TaSn2 (P6222, No. 180) | HSE06 | density of states within about 0.2 eV of the Fermi energy: 0.408 states/eV per atom | relative energy vs. the Fddd polymorph: 120.1 meV/atom
YFeGa (P4/nmm, No. 129), +2% equibiaxial strain in (110) | r²SCAN (remark: doubtful: two programs disagree under PBEsol) | 589 nm extinction coefficient: 2.608
Sr2ZrNbO6 (I4/m, No. 87) | SevenNet-0 (machine-learned potential) | min. optical phonon freq. at Γ (imag. as negative): -51.25 cm^-1
MnCoF6 (R-3) | GGA-PBEsol | Θ_D (elastic): 442.1 K